Simulation summary

compound & space group & theory & remark & Hill-averaged shear modulus G$_H$ [GPa] & E$_{Hill}$ [GPa] & ν (Hill average) & isotropic aggregate V$_P$ [km/s] & aggregate shear-wave velocity V$_S$ [km/s] & Debye temperature derived from elastic moduli [K] \\
\hline
Ni$_4$Ru$_2$PtIrSi$_4$ & I4mm & HSE06 & doubtful & 90.58 & 241.7 & 0.334 & 5.857 & 2.924 & 423.9 \\